Compound; Case; Method; Remark; Electric field in the film perpendicular to the interfaces (positive in the polarisation direction) [MV/cm]
shorted metal-ferroelectric-metal structure of Pca2_1 ZrO2(001) with W(110) as top and bottom electrodes; 6-cation-layer film, bcc-W strained to the film lattice, abrupt monodomain model, polarization referenced to the cubic fluorite phase; TASK on r2SCAN+rVV10 geometries; "not checked against measurements; the film is so thin that its interfaces distort its middle"; 1.5